Computed values

Calculations on gaseous HfOCl2⁺ (doublet, cation of: dichlorooxohafnium) with ωB97X-D3(BJ) yield a zero-point energy E_ZP of 0.119 eV.
With ωB97X-D3(BJ), we obtain for gaseous TiO(OH) (name: hydroxooxotitanium) a zero-point energy E_ZP of 0.415 eV.
Calculations on gaseous TaCl4(NMe2) (name: tetrachloro(dimethylamido)tantalum) with ωB97X-D3(BJ) yield a zero-point energy E_ZP of 2.399 eV.
With ωB97X-D3(BJ), we obtain for gaseous SiHCl2 (name: dichlorosilyl radical) a zero-point energy E_ZP of 0.307 eV.
With ωB97X-D3(BJ), we obtain for gaseous MnCp⁺ (sextet, cation of: (cyclopentadienyl)manganese) a zero-point energy E_ZP of 2.296 eV.
With ωB97X-D3(BJ), we obtain for gaseous Pt(PF3)2⁺ (doublet, cation of: bis(trifluorophosphine)platinum) a zero-point energy E_ZP of 0.605 eV.
Calculations on gaseous BMe2(CH2tBu) (name: dimethyl(neopentyl)borane) with ωB97X-D3(BJ) yield a zero-point energy E_ZP of 6.208 eV.
Calculations on gaseous TiCl3(NSi2H6)⁻ (doublet, anion of: trichloro(disilylamido)titanium) with ωB97X-D3(BJ) yield a zero-point energy E_ZP of 1.650 eV.